Simulation summary

1. Y3ScAg2 (P4/mmm), (110) surface, 7.5 Å film: HSE03 calculated band gap 0.00 eV
2. HfTi2O, (100) film, about 9 Å thick (on the ordered crystal's own axes), with Ge for the outermost Ti: DFT (PBEsol) calculated band gap 0.00 eV
3. Mg3Y3Pd2Au(10-10) slab (#189), 6.4 Å thick: DFT (PBEsol) calculated band gap 0.00 eV
4. SrMgZn2Si2(11-20) slab (#164), 6.3 Å thick: r2SCAN meta-GGA calculated band gap 0.00 eV
5. BeZnS2(010) slab (#8), 5.4 Å thick: HISS calculated band gap 3.94 eV
6. Ba2PtAs2 (#12): HSE06 hybrid DFT calculated band gap 0.00 eV
7. Hf2Zr2MoWIr2 (#115): HSE06 hybrid DFT calculated band gap 0.00 eV
8. Rh2Pt (Pnma): HSE12s calculated band gap 0.00 eV
9. HfAuCuIn, (110) film, about 9 Å thick, with Ag for the outermost Cu: DFT (PBEsol) calculated band gap 0.00 eV
10. Y3Sc2(001) slab (#15), 8.3 Å thick: HSE06 hybrid DFT calculated band gap 0.00 eV
11. Hf2CN4(11-20) slab (#164), 7.0 Å thick: HISS+SOC calculated band gap 3.61 eV
12. NbW2S3Te3 (#8): HSE06+D3(BJ) calculated band gap 0.00 eV